According to HSE06, Ti on B's site in BN (F-43m) (charge -1, spin 1, about Td symmetry, nucleus: B with 4 N at 1.56 to 1.57 Å, 3.61 Å from the atom with the most spin, mean of 6 alike) (remark: in a test radical the isotropic part was over 25% off the all-electron value) has an isotropic hyperfine parameter a for ¹¹B of 0.12 MHz and an axial part b of the boron-11 hyperfine tensor (where A∥ = a + 2b) of 0.56 MHz.